Computed values

Within r²SCAN, La4Ni2Ag (space group Cmcm) is found to have a real part ε1 of the complex permittivity for 633 nm light of -5.7 and an Im(ε) at 633 nm of 14.
Within r²SCAN, Ta5Zn (space group Cmmm, orthorhombic) is found to have a real part ε1 of the complex permittivity for 633 nm light of -2.8 and an Im(ε) at 633 nm of 28.
Within r²SCAN, CoSSn (space group Pmn21, orthorhombic) is found to have a real part ε1 of the complex permittivity for 633 nm light of 13 and an Im(ε) at 633 nm of 21.
Within r²SCAN, Mo2Sc (space group Fd-3m, cubic) is found to have a real part ε1 of the complex permittivity for 633 nm light of -6.5 and an Im(ε) at 633 nm of 36.
Within r²SCAN, CuIr2Ru (space group P4/mmm, tetragonal) is found to have a real part ε1 of the complex permittivity for 633 nm light of -18 and an Im(ε) at 633 nm of 35.
Within r²SCAN, PtInGa3 (space group P21/m) is found to have a real part ε1 of the complex permittivity for 633 nm light of -14 and an Im(ε) at 633 nm of 31.
Within r²SCAN, PtRh5Ti2 (space group Pbam, orthorhombic) is found to have a real part ε1 of the complex permittivity for 633 nm light of 0.03 and an Im(ε) at 633 nm of 47.
Sc2Ni (space group Fd-3m) was studied in r²SCAN, where its real part ε1 of the complex permittivity for 633 nm light equals 5.6 and its Im(ε) at 633 nm equals 20.
AlMg2Pt4Y (space group R-3m, rhombohedral) was studied in r²SCAN, where its real part ε1 of the complex permittivity for 633 nm light equals -14 and its Im(ε) at 633 nm equals 15.
MgO6Pb2Re (space group Fm-3m, cubic) was studied in r²SCAN, where its real part ε1 of the complex permittivity for 633 nm light equals 6.5 and its Im(ε) at 633 nm equals 0.11.
Within r²SCAN, W2RhPt (space group Pmm2) is found to have a real part ε1 of the complex permittivity for 633 nm light of 6.3 and an Im(ε) at 633 nm of 25.
Within r²SCAN, Al2AuCu2PtSc2 (space group P-4m2, tetragonal) is found to have a real part ε1 of the complex permittivity for 633 nm light of -7.9 and an Im(ε) at 633 nm of 12.